| Compound | Space group | Case | Theory | Remark | Result |
|---|---|---|---|---|---|
| a 3-atom In cluster on bare MgO(100) | - | lowest flat-lying form | r²SCAN+rVV10 | - | minimum intra-cluster In-In bond length 3.00 Å; nearest-neighbor distance to a surface O atom 2.44 Å; total Bader charge of the cluster -0.13 e; Hirshfeld net spin population N↑ − N↓ of the cluster 0.7 Bohr magnetons; energy to detach the cluster from the support with its shape held frozen (positive if bound) 1.88 eV |
| interstitial-type O defect near the interface of an orthorhombic HfO2(100) layer on non-crystalline SiO2 | - | 6.2 Å into the amorphous SiO2 from interface 2, bonded to 2 Si at charge 0, bonded to 2 Si at charge -2 | HSE06 | one site in one model; its depth differs with its charge; this method missed its lab check | Fermi energy, from the orthorhombic HfO2 VBM, at which charge states 0 and -2 are equally stable 2.87 eV; transition level below conduction band of orthorhombic HfO2 (0/-2) 3.16 eV; (0/-2) charge transition level above the VBM of amorphous SiO2 3.39 eV; thermodynamic transition level (0/-2), energy below the conduction band minimum of amorphous SiO2 4.08 eV |
| the reaction CCHO* → HCO* + C* on Ru(0001) | - | - | optB88-vdW//rev-vdW-DF2 | not checked against measurements | reaction energy with each species adsorbed separately -0.03 eV |
| low-density amorphous structure of InGaZnO4 at 4.75 grams per cubic centimetre | - | O atom (bonded to 4 In; 2.57 Å from the defect) at an O vacancy holding two H (charge +2; as one H on metal and a hydroxyl; the missing O was bonded to 2 In and 1 Ga; nearest metals Ga at 1.7 Å, In at 2.0 Å, In at 2.3 Å, In at 3.6 Å and Zn at 4.6 Å) | r2SCAN | not checked against measurements; a learned potential made the glass; without the cell's charged background, about 0.2 eV higher per unit of positive charge; with the core hole its sign may differ | initial-state oxygen 1s core-electron binding energy minus its mean value in the film without defects 0.51 eV; O 1s BE shift (initial state only, same atom, defective minus pristine) 0.32 eV |
| SiF4 adsorbed on Si(100)-(2×1), with one Cl on each dimer atom | - | coverage 0.85 per nm², intact | HSE06-D3//r²SCAN+rVV10 | not checked against measurements | E_slab+ads − E_slab − E_ads,free -0.18 eV |
| Hf0.5Zr0.5O2:Mg (Pca2₁, 3.12% cation-site substitution, 1.56% of O sites vacant for charge balance) | - | (001) film at -1% biaxial strain, one quasi-random Zr16Hf15MgO63 cell, single domain, axis 1 the long one and 3 along the polarization as counted from fluorite | LDA | not checked against measurements | piezoelectric coefficient e33 -1.15 C m⁻²; piezoelectric coefficient e31 -0.59 C m⁻²; piezoelectric coefficient e32 -1.49 C m⁻²; piezoelectric coefficient e15 -0.04 C m⁻²; piezoelectric coefficient e24 0.83 C m⁻² |
| gas-phase dissociation SiH3(Me-amd) → SiH3 + Me-amd | - | Me-amd: N,N'-dimethylacetamidinato | CCSD(T)//ωB97X-D3(BJ) | not checked against measurements | bond dissociation energy (BDE) at 0 K 3.93 eV |
| bare (-111)-oriented monoclinic HfO2 surface | - | ordered monolayer of the sulfonic acid C10H5F17O3S (R-SO3H → RSO3* + H*, R = 1H,1H,2H,2H-perfluorodecyl, H* on a surface anion), 3.44 molecules per nm², 3 per cell | r²SCAN+rVV10 on rev-vdW-DF2 geometries | not checked against measurements | reaction energy per molecule relative to the uncoated surface and gas-phase molecules (negative = favorable) -3.94 eV |
| the reaction CH2* → CH* + H* on Si-terminated TiSi(210) (axes b < c < a) | - | - | harmonic transition-state theory on RPBE//rev-vdW-DF2 | - | log10(k1/s⁻¹), forward step, T = 200 °C 3.9; log10(k1/s⁻¹), forward step, T = 300 °C 5.5; log10(k1/s⁻¹), forward step, T = 400 °C 6.7; log10 kb (s⁻¹ per site, unit coverages) at 300 °C 7.9 |
| an isolated pair of neutral Al and Cu atoms | - | lowest electronic state found, spin-unrestricted | scalar-relativistic LDA | unlike r2SCAN's | net unpaired electron count at an internuclear distance of 1.3 Å 0.00; net unpaired electron count at an internuclear distance of 1.4 Å 0.00 |
| gas-phase unimolecular decomposition of the HCNH cation to the NH cation and neutral CH | - | parent molecule: iminomethyl radical | ωB97M-V//ωB97X-D3(BJ) | not checked against measurements; a ground state's spin is unsure | 0 K dissociation energy 13.39 eV |
| the reaction H2O* + O* → 2 OH* on Si-terminated tetragonal WSi2(112) | - | - | rev-vdW-DF2 | this method missed its lab check; the surface itself rearranges; a lower minimum lies just before the saddle; the top lies below the separated reactants or products | activation barrier with respect to the separately adsorbed reactants -0.32 eV |
| Σ3 (441)/(225)[1-10] asymmetric tilt grain boundary in CsCl-type RhAl | - | - | r2SCAN | - | nearest-neighbour Al–Al spacing (minimum) 2.39 Å; shortest Al–Rh interatomic distance 2.37 Å; nearest-neighbour Rh–Rh spacing (minimum) 2.84 Å |
| hydroxylated wurtzite ZnO(0001) (5.6 bridging OH/nm²) | - | Zn atom (in C2H5O3Zn; bonded to C, and to 2 O of the surface) of the adsorbed product of the step O-ZnEt* + O3 → O-Zn(CH2CH2-OOOH)* (earlier: ZnEt2 binds at O-H and loses Et as C2H6), coverage 0.92 per nm² | r²SCAN ΔSCF on r²SCAN+rVV10 geometries | its lab check passed, but had no case like this; the slab has an unscreened polarization field; the slab's own field lowers the top's lines by roughly 0.2 eV against the substrate's; the product may have lower forms | Zn 2p3/2 core-level shift with respect to the substrate line 0.81 eV; Zn 2p3/2 BE shift from the substrate line (initial-state part only) 0.90 eV |
| the aqueous cleavage of the Ti-N bond of Ti(NH2)3-NHTi(NH2)3 (a cluster model of a nitrogen-rich nitride of Ti) by HCl | - | 3 further explicit waters, etchant at 1 mol/L, its parts already together, direct path with no adduct | PBE0-D3(BJ)/SMD//B3LYP-D4 | this method missed its lab check; includes the metal's uptake of water; the metal may hold too few waters; forms with a further bridge, which can be much lower, were left out | complexation free energy at 25 °C (reactant complex minus separated reactants) -277.1 kJ/mol; transition-state free energy relative to infinitely separated reactants at 25 °C (Ti–Cl bond forms as Ti–N bond breaks) -228.0 kJ/mol; relative Gibbs energy of the post-reaction complex (25 °C, separated reactants as zero) -270.4 kJ/mol |
| Ni3Si | Pm-3m, No. 221 | nitrogen interstitial, most stable site, N next to 6 Ni, N taken from NH3 with release of H2 | r²SCAN+rVV10 on rescaled r²SCAN geometries | not checked against measurements | dissolution energy neglecting zero-point vibrations 2.89 eV; ZPE-corrected solution energy (ZPE from r2SCAN) 2.50 eV |